First-principles data

According to r2SCAN meta-GGA, As2AuBa2Li (P-6m2) (under biaxial strain of +2% in the (10-10) plane, other dimensions fixed) has a mean NN distance of 2.936 Å, a smallest first-neighbour distance of arsenic of 2.646 Å and a longest center-to-vertex distance in the As coordination polyhedron of 2.691 Å.
At the DFT (PBEsol) level, Ca4Cl5P (C2/m) (using the Ca4PBr5 cell parameters) shows a mean NN distance of 2.791 Å and a mean distance between the Cl site and its first-shell neighbors of 2.867 Å.